Ra3MnTa2O9 in P-3m1, trigonal / r2SCAN+U / electron DOS effective mass: 1.2 m0 / conduction band effective density of states N_c at 300 K: 3.5e+19 per cm³ / spacing of the two lowest conduction bands in the spin channel of the CBM: 0.11 eV / hole effective mass m_h*: 1.7 m0 / valence band DOS mass: 6.2 m0 / valence-band effective DOS at 300 K: 3.9e+20 per cm³
Sr2PdRhO6 in C2/m / r2SCAN meta-GGA / electron DOS effective mass: 14 m0 / conduction band effective density of states N_c at 300 K: 1.3e+21 per cm³ / spacing of the two lowest conduction bands in the spin channel of the CBM: 0.00 eV / hole effective mass m_h*: 2.4 m0 / valence band DOS mass: 3.5 m0 / valence-band effective DOS at 300 K: 1.7e+20 per cm³
AuAsO2 in C2, monoclinic / r2SCAN+rVV10 / electron DOS effective mass: 0.56 m0 / conduction band effective density of states N_c at 300 K: 1e+19 per cm³ / energy difference between the first and second conduction bands: 1.98 eV / hole effective mass m_h*: 0.34 m0 / valence band DOS mass: 0.99 m0 / valence-band effective DOS at 300 K: 2.5e+19 per cm³
C15H9Br3N2O2 in P1 / r2SCAN+rVV10 / electron DOS effective mass: 8.9 m0 / conduction band effective density of states N_c at 300 K: 6.7e+20 per cm³ / energy difference between the first and second conduction bands: 0.10 eV / hole effective mass m_h*: 7.1 m0 / valence band DOS mass: 8.0 m0 / valence-band effective DOS at 300 K: 5.7e+20 per cm³
Na3CeAc2S6 in C2/m, monoclinic / r2SCAN+rVV10 / electron DOS effective mass: 4.8 m0 / conduction band effective density of states N_c at 300 K: 2.7e+20 per cm³ / spacing of the two lowest conduction bands in the spin channel of the CBM: 0.00 eV / opposite-spin CB edge relative to the overall CB minimum: 0.07 eV / valence band DOS mass: 20 m0 / valence-band effective DOS at 300 K: 2.2e+21 per cm³
ErTmAg2S4 in P2/m, monoclinic / r2SCAN+rVV10 / electron DOS effective mass: 3.1 m0 / conduction band effective density of states N_c at 300 K: 1.3e+20 per cm³ / energy difference between the first and second conduction bands: 0.00 eV / hole effective mass m_h*: 0.65 m0 / valence band DOS mass: 4.0 m0 / valence-band effective DOS at 300 K: 2e+20 per cm³
AgCd2AlO4 in I-42m, tetragonal / r2SCAN meta-GGA / electron DOS effective mass: 0.23 m0 / conduction band effective density of states N_c at 300 K: 2.8e+18 per cm³ / hole effective mass m_h*: 2.4 m0 / valence band DOS mass: 7.1 m0 / valence-band effective DOS at 300 K: 4.7e+20 per cm³ / ΔE(VB1–VB2): 0.83 eV
Li2O2 in R3m, rhombohedral / r2SCAN meta-GGA / electron DOS effective mass: 1.3 m0 / conduction band effective density of states N_c at 300 K: 3.7e+19 per cm³ / energy difference between the first and second conduction bands: 4.78 eV / hole effective mass m_h*: 2.5 m0 / valence band DOS mass: 9.3 m0 / valence-band effective DOS at 300 K: 7.1e+20 per cm³
CuNiP2O7 in C2 / r2SCAN+U / electron DOS effective mass: 16 m0 / conduction band effective density of states N_c at 300 K: 1.7e+21 per cm³ / spacing of the two lowest conduction bands in the spin channel of the CBM: 2.61 eV / hole effective mass m_h*: 8.2 m0 / valence band DOS mass: 7.1 m0 / valence-band effective DOS at 300 K: 4.7e+20 per cm³
Rb2PbZn2S4 in C2/m, monoclinic / r2SCAN+rVV10 / electron DOS effective mass: 0.79 m0 / conduction band effective density of states N_c at 300 K: 1.8e+19 per cm³ / energy difference between the first and second conduction bands: 0.64 eV / hole effective mass m_h*: 1.2 m0 / valence band DOS mass: 2.4 m0 / valence-band effective DOS at 300 K: 9.3e+19 per cm³
Na4CuO3 in Cc, monoclinic / r2SCAN meta-GGA / electron DOS effective mass: 4.6 m0 / conduction band effective density of states N_c at 300 K: 2.5e+20 per cm³ / spacing of the two lowest conduction bands in the spin channel of the CBM: 0.00 eV / opposite-spin CB edge relative to the overall CB minimum: 0.53 eV / hole effective mass m_h*: 5.9 m0 / valence band DOS mass: 7.0 m0
Tl2CeAg2Se4 in C2/m / r2SCAN+rVV10 / electron DOS effective mass: 28 m0 / conduction band effective density of states N_c at 300 K: 3.7e+21 per cm³ / energy difference between the first and second conduction bands: 0.03 eV / hole effective mass m_h*: 1.7 m0 / valence band DOS mass: 2.4 m0 / valence-band effective DOS at 300 K: 9.4e+19 per cm³